Simulation summary

At the r2SCAN+rVV10 level, HgPb3S3Se in Pmmm shows a density of states within about 0.2 eV of the Fermi level of 0.066 states/eV per atom.
At the rVV10 level, Pd2Sn2Se5S in Cm shows a formation energy of -0.31 eV/atom.
According to r2SCAN+SOC, CuZn2Si in Pmm2 (on the lattice of CuZn2Al) has a density of states within about 0.2 eV of the Fermi level of 0.322 states/eV per atom.
According to r²SCAN, YPdAl5 in P4/mmm has a resistivity at 300 K of 12.1 μΩ cm.
According to WC, ScInGaN3 in P3m1 (at 12 GPa) has a theoretical band gap of 1.66 eV.
According to PBEsol, HfPdIn2 in P4/mmm has an elastic constant C13 of 108.2 GPa, an elastic constant C33 of 146.1 GPa, an elastic constant C44 of 76.90 GPa, a Drude plasma energy (mean over directions) of 4.898 eV, a Drude plasma energy (in the basal plane) of 4.734 eV and a Drude plasma energy (along c) of 5.210 eV.
According to r²SCAN, ZrTi3Si4 in Cm (remark: without LO-TO splitting) has a highest zone-center phonon of 468 cm-1.
At the PET-MAD-S 1.6 (machine-learned potential) level, ZnAlAsS in R3m shows a lowest optical phonon at the zone centre (negative if imaginary) of 72.82 cm⁻¹.
According to SevenNet-0 (machine-learned potential), TiNb2Si2C5 in P3m1 has a bulk modulus of 213 GPa.
According to MACE-MPA-0 (machine-learned potential), Ti3In in I4/mmm (remark: without LO-TO splitting) has a highest zone-center phonon of 193 cm-1.
At the PBEsol level, TaNbNi4Al6 in I4/mmm shows a formation energy of -0.55 eV/atom.
According to r²SCAN, TlLiCu2Br4 in I222 (remark: without LO-TO splitting) has a highest zone-center phonon of 302 cm-1.